Na2H2Cl3F (Pm) by HSE06 hybrid DFT -> energy of mixing from NaHF2 and NaHCl2 in the Pnnm structure 14.77 meV/atom